CoRu₂O₄ (Fd3̄m); r2SCAN+U (remark: the magnetic order is undecided); total magnetic moment per atom: 0.29 Bohr magnetons per atom
Mg2NiMn3O8 (Cm); r²SCAN; total magnetic moment per atom: 0.00 Bohr magnetons per atom
spinel sodium tungstate; r2SCANh; total magnetic moment per atom: 0.00 Bohr magnetons per atom
Cu₄Mn₃O₈ (R3̄m); PBE; total magnetic moment per atom: 0.00 Bohr magnetons per atom
Cs₂Li₃CrO₄ (Ibam); r²SCAN; total magnetic moment per atom: 0.00 Bohr magnetons per atom
TaOS (Pmmn); r2SCAN+rVV10; total magnetic moment per atom: 0.00 Bohr magnetons per atom
CsSrThF₇ (Imm2); HSE06; total magnetic moment per atom: 0.00 Bohr magnetons per atom
K₆LaSb₃ (C2/m); r²SCAN; total magnetic moment per atom: 0.00 Bohr magnetons per atom
MnIF₇ (P4/nmm); r²SCAN; total magnetic moment per atom: 0.00 Bohr magnetons per atom
strontium iodate (P3); HSE06+D3; total magnetic moment per atom: 0.00 Bohr magnetons per atom
Tm₃O₃(BO₃) (R3̄); PBE (remark: 4f moments left out); total magnetic moment per atom: 0.00 Bohr magnetons per atom
tavorite-type basic ferric sulfate; r2SCAN+U; total magnetic moment per atom: 0.00 Bohr magnetons per atom
InAlSe₂ (I4̄m2); r²SCAN; total magnetic moment per atom: 0.00 Bohr magnetons per atom
Mg₃MnS₄ (Cmmm); r²SCAN; total magnetic moment per atom: 0.00 Bohr magnetons per atom
K2BaWO5 (Imm2); r²SCAN; total magnetic moment per atom: 0.00 Bohr magnetons per atom
Ta₇C₆ (R3̄); PBE; total magnetic moment per atom: 0.00 Bohr magnetons per atom
RbZn₄As₃ (P4/mmm); PBE; total magnetic moment per atom: 0.00 Bohr magnetons per atom
orthorhombic calcium hafnate; r²SCAN; total magnetic moment per atom: 0.00 Bohr magnetons per atom
CuRe₃Te₄Br₂ (P1̄); r2SCAN+rVV10; total magnetic moment per atom: 0.00 Bohr magnetons per atom
Na2LiNbO4 (Pc); r²SCAN; total magnetic moment per atom: 0.00 Bohr magnetons per atom
YMgRuH₆ (F4̄3m); r²SCAN; total magnetic moment per atom: 0.00 Bohr magnetons per atom
Cs₂TeI₄Br₂ (I4/mmm); r2SCAN+rVV10; total magnetic moment per atom: 0.00 Bohr magnetons per atom
H3IO2 (P1); r2SCAN+D4; total magnetic moment per atom: 0.00 Bohr magnetons per atom
vacancy-ordered double perovskite Cs2SnBr6 (Fm-3m); HSEsol; total magnetic moment per atom: 0.00 Bohr magnetons per atom